Calculated properties

Formula & Symmetry & Method & Result \\
\hline
IrPt$_{2}$Cu & Pmmm & DFT-PBEsol & transverse speed of sound in a polycrystal 2.251 km/s; elastic Debye temperature 312.5 K \\
CaAgCdSi2 & I-4m2 & MACE-MPA-0 (machine-learned potential) & volume 20.5 Å³/atom \\